Simulation summary

Task: estimate the r²SCAN+rVV10 result for initially bare diamond(100), with symmetric dimers (2×1), after adsorbing 1.0 HCl per nm² (in-plane supercell area: 1.01 nm2) (remark: from a provisional projection; r2SCAN+rVV10's magnetism here may be an artefact).
Answer: mean H-C ICOHP (added H bonded to 1 C) -8.33 eV and mean H-C bond order ICOBI (added H bonded to 1 C) 0.91